DFT results

When rhombohedral Ti$_{2}$CN [R$\bar{3}$m] (+2% (0001) biaxial strain) is calculated with GFN1-xTB (tight binding), the ΔE vs. the undeformed cell is 10.68 meV atom⁻¹ and the average in-plane normal stress (+ tensile, − compressive) is 8.469 GPa.
When a 2D sheet of Zr$_{4}$S$_{5}$Se$_{3}$ (biaxially strained in plane by +0.8%) is calculated with SevenNet-0 (machine-learned potential), the ΔE vs. the undeformed cell is 1.144 meV atom⁻¹ and the avg. in-plane σ$_{2D}$ (tension > 0) is 0.559 N/m.
When In3GaN4 [Pm] (-0.8% uniaxial strain along [010]) is calculated with GFN1-xTB (tight binding), the ΔE vs. the undeformed cell is 0.431 meV atom⁻¹ and the uniaxial normal stress (compression negative) is -0.742 GPa.
When Cd2Hg2SeTe3 [R3m] (+1.5% biaxial strain in the (0001) plane) is calculated with PET-MAD-S 1.6+D3(BJ) (machine-learned potential), the ΔE vs. the undeformed cell is 3.215 meV atom⁻¹ and the average in-plane normal stress (+ tensile, − compressive) is 1.012 GPa.
When cubic InP [F$\bar{4}$3m] (-2% (001) biaxial strain) is calculated with CHGNet 0.3.0 (machine-learned potential), the ΔE vs. the undeformed cell is 2.403 meV atom⁻¹ and the average in-plane normal stress (+ tensile, − compressive) is -0.663 GPa.
We ran WC on monoclinic Sn$_{3}$SiGe$_{4}$ [Cm] (+1% (001) biaxial strain) and found that its ΔE vs. the undeformed cell is 1.721 meV atom⁻¹ and its average in-plane normal stress (+ tensile, − compressive) is 0.969 GPa.
We ran MACE-MPA-0 (machine-learned potential) on cubic MnFe$_{3}$ [Pm$\bar{3}$m] (+1.5% (001) biaxial strain) and found that its ΔE vs. the undeformed cell is 2.781 meV atom⁻¹ and its average in-plane normal stress (+ tensile, − compressive) is 2.585 GPa.
When Ta6CN2 [P312] (+1.6% biaxial strain in the (10-10) plane) is calculated with PET-OMAD-S (machine-learned potential), the ΔE vs. the undeformed cell is 9.694 meV atom⁻¹ and the average in-plane normal stress (+ tensile, − compressive) is 7.030 GPa.
When CdZn3O4 [P3m1] (-1.5% biaxial strain in the (0001) plane) is calculated with DFT-PBEsol, the ΔE vs. the undeformed cell is 3.644 meV atom⁻¹ and the average in-plane normal stress (+ tensile, − compressive) is -2.672 GPa.
We ran PET-OMat-S (machine-learned potential) on α-NaAlO$_{2}$ (uniaxial strain ε = +1% along [1$\bar{1}$00]) and found that its ΔE vs. the undeformed cell is 0.790 meV atom⁻¹ and its uniaxial normal stress (compression negative) is 2.639 GPa.
We ran SevenNet-0 (machine-learned potential) on rhombohedral Al$_{2}$AsSb [R3m] (+1.6% (10$\bar{1}$0) biaxial strain) and found that its ΔE vs. the undeformed cell is 3.689 meV atom⁻¹ and its average in-plane normal stress (+ tensile, − compressive) is 1.373 GPa.
We ran SevenNet-0+D3(BJ) (machine-learned potential) on rhombohedral Ba$_{2}$BiTaO$_{6}$ [R$\bar{3}$] (+1.6% (0001) biaxial strain) and found that its ΔE vs. the undeformed cell is 5.335 meV atom⁻¹ and its average in-plane normal stress (+ tensile, − compressive) is 3.345 GPa.
When trigonal LaYO$_{3}$ [P3m1] (+2.25% (10$\bar{1}$0) biaxial strain) is calculated with MACE-MPA-0 (machine-learned potential), the ΔE vs. the undeformed cell is 2.062 meV atom⁻¹ and the average in-plane normal stress (+ tensile, − compressive) is 1.222 GPa.
We ran MEAM (force field) on CoFe [Cm] (+0.8% uniaxial strain along [100]) and found that its ΔE vs. the undeformed cell is 0.272 meV atom⁻¹ and its uniaxial normal stress (compression negative) is 0.928 GPa.
When tetragonal Hf$_{2}$N [P4$_{2}$/mnm] (-1% (001) biaxial strain) is calculated with PET-OMat-S (machine-learned potential), the ΔE vs. the undeformed cell is 3.510 meV atom⁻¹ and the average in-plane normal stress (+ tensile, − compressive) is -3.586 GPa.
We ran DFT-PBE on rhombohedral Nb$_{3}$V$_{3}$As$_{2}$ [R32] (uniaxial strain ε = -0.8% along [11$\bar{2}$0]) and found that its ΔE vs. the undeformed cell is 0.731 meV atom⁻¹ and its uniaxial normal stress (compression negative) is -1.800 GPa.